Computed values

Calculations on ordered Al0.25In0.75P0.75Sb0.25 (space group #6) (uniaxial strain ε = -2.4% along [100]) with DFT-PBEsol (remark: without LO-TO splitting) yield a highest Γ-point phonon frequency of 418 cm^-1.